Computed values

Q: What does PET-OMAD-S (machine-learned potential) give for AsAuBi2 in R3m?
A: The bulk modulus is 66 GPa.

Task: estimate the vdW-DF result for In2Se4Zn in P-42m.
Answer: bulk modulus 32 GPa

Task: estimate the SevenNet-0 (machine-learned potential) result for RuCo3Ni3 in R3m.
Answer: bulk modulus 229 GPa

Q: What does HSE06 hybrid DFT give for MgTl2SiTe2Se2 in C2?
A: The bulk modulus is 16 GPa.

Q: What does DFT (PBEsol) give for infinite-layer CuO2Sr?
A: The bulk modulus is 123 GPa.

Task: estimate the DFT (PBEsol) result for MnNi9Pt2 in P-3m1.
Answer: bulk modulus 221 GPa

Task: estimate the SevenNet-l3i5 (machine-learned potential) result for Y5Bi4Se in I4/m.
Answer: bulk modulus 50 GPa

Task: estimate the SevenNet-0 (machine-learned potential) result for F6NaRe in Fm-3m.
Answer: bulk modulus 26 GPa